Simulation summary

Q: What does HSE give for CsAuCdSe2 (Cmme)?
A: The calculated smallest direct gap is 3.125 eV.

Task: estimate the optB86b-vdW result for K2PdS2 (Immm).
Answer: calculated smallest direct gap 1.567 eV

Task: estimate the PBE0 result for ordered LiBa0.5Ca0.5P (P-3m1).
Answer: calculated smallest direct gap 2.422 eV

Q: What does DSH+SOC give for BaSiF6 (Fm-3m)?
A: The calculated smallest direct gap is 14.03 eV.

Task: estimate the r²SCAN result for Ca2LaTaO6 (C2/m) (+1.12% shear deformation between [100] and [010]).
Answer: calculated smallest direct gap 4.155 eV

Q: What does r²SCAN give for KNO2 (Cm)?
A: The calculated smallest direct gap is 2.988 eV.

Task: estimate the LDA result for Sr3AsBi (Pmmn).
Answer: calculated smallest direct gap 0.787 eV

Q: What does HSEsol give for ordered Zr0.75Ti0.25O2 (P-43m) ((001) biaxial strain, ε = -0.8%)?
A: The calculated smallest direct gap is 5.116 eV.